Calculated properties

crystal	symmetry	case	theory	remark	result
Au4TeSe5	I4/m	-	DFT (PBEsol)	-	density of states within about 0.2 eV of the Fermi energy 0.415 states/eV per atom
LaSO	Cmce	-3.6% biaxial strain in the (010) plane	PET-OMAD-S (machine-learned potential)	-	E(ε) − E(0) 17.03 meV atom⁻¹; mean in-plane stress (negative in compression) -3.937 GPa
C1 Ge6 Pb1 Si6	R3m	-	MACE-MPA-0 (machine-learned potential)	-	VRH shear modulus G 31.69 GPa; VRH-averaged elastic modulus E 82.78 GPa; elastic stiffness constant C11 117.8 GPa; elastic stiffness constant C12 45.46 GPa; elastic stiffness constant C13 47.51 GPa; elastic stiffness constant C33 124.4 GPa
C1 Sr3	Cmme	external pressure of 1 GPa	r2SCAN meta-GGA	-	maximum first-shell Sr–neighbour separation r_max 4.431 Å; volume strain εV -6.799 %
Bi2 Cl1 S3 Sc1 Se1	Cm	under biaxial strain of +1.5% in the (001) plane	PET-OMat-S+D3(BJ) (machine-learned potential)	doubtful: it relaxed to a cell whose proportions differ from the given one's by over 8%	E(ε) − E(0) 3.665 meV atom⁻¹; mean in-plane stress (negative in compression) 1.661 GPa
Co1 V1	Pm-3m	under uniaxial strain of +3% in the [111] direction, other dimensions fixed	DFT (PBEsol)	-	element-resolved orbital moment for the most magnetic element 0.039 μB; E(ε) − E(0) 10.98 meV atom⁻¹; stress along the uniaxial loading direction (positive for tension) 9.862 GPa
ordered ZnSe0.8Te0.2	R3m	-	DFT (PBEsol)	-	conduction-band effective mass 0.08 mₑ
C5H9Br4Hg2NO2	P1	-	rVV10	doubtful: the cell isn't fully relaxed	speed of sound (shear waves, polycrystal) 1.186 km s⁻¹; Debye temperature derived from elastic moduli 161.8 K